DFT results

Formula & Symmetry & Case & Method & Remark & Result \\
\hline
InAg & #123 & biaxially strained by +3% in the (110) plane, cell otherwise fixed & DFT (LDA) & - & density of electronic states g(E) within roughly 0.2 eV on either side of the Fermi level 0.338 states/eV per atom; average Fermi velocity 12.48 10⁵ m/s; energy relative to the unstrained structure 18.22 meV/atom; direction-averaged in-plane stress σ_ip (positive for tension) 4.602 GPa \\
MoNb & #65 & - & DFT (r2SCAN) & - & density of electronic states g(E) within roughly 0.2 eV on either side of the Fermi level 0.607 states/eV per atom; average Fermi velocity 7.804 10⁵ m/s \\
NiPdPt2Si4 & #6 & +0.75% equibiaxial strain in (001) & DFT (r2SCAN) & - & density of electronic states g(E) within roughly 0.2 eV on either side of the Fermi level 0.236 states/eV per atom \\
Ti2MoN3 & P-3m1 & at 1.5 GPa & DFT (LDA) & - & density of electronic states g(E) within roughly 0.2 eV on either side of the Fermi level 0.505 states/eV per atom \\
MoTa6 & #12 & +1% uniaxial deformation along [010] & DFT (PBE) & - & density of electronic states g(E) within roughly 0.2 eV on either side of the Fermi level 1.088 states/eV per atom \\
Na4CaCS & P-6m2 & +4.5% shear strain between [11-20] and [0001] & PBEsol+D3 & doubtful & density of electronic states g(E) within roughly 0.2 eV on either side of the Fermi level 0.123 states/eV per atom \\
V2CN & #123 & - & DFT (PBEsol) & - & density of electronic states g(E) within roughly 0.2 eV on either side of the Fermi level 0.629 states/eV per atom; average Fermi velocity 4.692 10⁵ m/s \\
W2MoN3 & Immm & - & DFT (r2SCAN) & - & density of electronic states g(E) within roughly 0.2 eV on either side of the Fermi level 0.584 states/eV per atom \\
hcp Tc & #194 & - & DFT (PBE) & - & density of electronic states g(E) within roughly 0.2 eV on either side of the Fermi level 1.027 states/eV per atom; average Fermi velocity 4.883 10⁵ m/s \\
TaNbN2 & Pmm2 & at 1.5 GPa & DFT (PBE) & - & density of electronic states g(E) within roughly 0.2 eV on either side of the Fermi level 0.057 states/eV per atom \\
ScZrGa2 & Pmmm & - & SCAN & - & density of electronic states g(E) within roughly 0.2 eV on either side of the Fermi level 0.756 states/eV per atom; average Fermi velocity 3.691 10⁵ m/s \\
Ni3Fe5 & Cmm2 & at 12 GPa & DFT (LDA) & - & density of electronic states g(E) within roughly 0.2 eV on either side of the Fermi level 0.897 states/eV per atom; spin polarization near E_F -9.59 %; largest on-site spin moment 2.581 μB \\
Al4PtCoRu2 & #65 & - & r2SCAN+rVV10 & - & density of electronic states g(E) within roughly 0.2 eV on either side of the Fermi level 0.349 states/eV per atom; spin polarization near E_F 2.20 %; largest on-site spin moment 0.866 μB \\
Lu3Sc5Se & P-62m & - & DFT (PBE) & - & density of electronic states g(E) within roughly 0.2 eV on either side of the Fermi level 1.255 states/eV per atom \\
Ni2GeSi & #31 & - & DFT (LDA) & - & density of electronic states g(E) within roughly 0.2 eV on either side of the Fermi level 0.287 states/eV per atom \\
MoTiHf2Si4 & #47 & 6 GPa & SCAN & doubtful & density of electronic states g(E) within roughly 0.2 eV on either side of the Fermi level 0.491 states/eV per atom \\